Compound	Case	Functional	Remark	Result
(110) surface of tetragonal (P42/nmc) Hf0.5Zr0.5O2	indexed on the primitive cell, with water at a chemical potential of -1.0 eV from a free molecule's energy at 0 K, lowest termination found	r2SCAN+rVV10	this method missed its lab check	surface energy 0.98 J/m²
monoclinic HfO2 (P21/c) (-101) surface	with water at a chemical potential of -1.0 eV from a free molecule's energy at 0 K, lowest termination found	r2SCAN+rVV10	this method missed its lab check	surface energy 1.13 J/m²
the (111) surface of brookite (Pbca) TiO2	long axis a, bare, lowest termination found	r2SCAN+rVV10	not checked against measurements	surface energy 1.22 J/m²
monoclinic ZrO2 (P21/c) (001) surface	with water at a chemical potential of -1.5 eV from a free molecule's energy at 0 K, lowest termination found	r2SCAN+rVV10	this method missed its lab check	surface energy 1.44 J/m²
(210) surface of rock salt (Fm-3m) MgO	with water at a chemical potential of -1.5 eV from a free molecule's energy at 0 K, lowest termination found	r2SCAN+rVV10	this method missed its lab check	surface energy 1.56 J/m²
(111) surface of cubic (fluorite, Fm-3m) CeO2	with water at a chemical potential of -1.5 eV from a free molecule's energy at 0 K, lowest termination found	r2SCAN+rVV10	not checked against measurements	surface energy 1.06 J/m²; water coverage 0 H2O per nm²
(110) surface of zinc blende (F-43m) AlN	bare, lowest termination found	r2SCAN+rVV10	not checked against measurements	surface energy 2.75 J/m²
the (100) surface of θ (C2/m) Al2O3	with water at a chemical potential of -1.0 eV from a free molecule's energy at 0 K, lowest termination found	r2SCAN+rVV10	not checked against measurements	surface energy 1.00 J/m²; water coverage 0 H2O per nm²